Simulation summary

* YNiGe [Pnma]: DFT-r2SCAN volumetric mass density 6.91 g/cm^3, energy above the lowest-energy combination of other phases -35 meV per atom, cohesive energy per atom 5.05 eV atom⁻¹, DOS at the Fermi level 0.54 per eV per atom
* Pt4Te3Br4 [P-1]: HSE06+D3 computed smallest direct gap 1.33 eV, computed band-gap energy (incl. SOC) 1.13 eV, volumetric mass density 8.70 g/cm^3, energy above the lowest-energy combination of other phases 50 meV per atom
* La2Rh2Cd [P4/mbm]: DFT-r2SCAN G 21 GPa, E 57 GPa
* MnTaO4 [P2/c]: r²SCAN+U total magnetic moment per atom 0.67 μB per atom
* Sc3Mo2Si3 [P63/mcm], (11-22) surface: DFT-r2SCAN work function Φ 3.65 eV
* Nb2W5 [R-3m]: DFT-r2SCAN total magnetic moment per atom 0.00 μB per atom
* SrRh3P2 [C2/m], (001) surface: DFT-PBEsol γ_surf 1.37 J m⁻²
* Sc4AgIn3 [P4/mmm], (111) surface: DFT-r2SCAN γ_surf 1.19 J m⁻²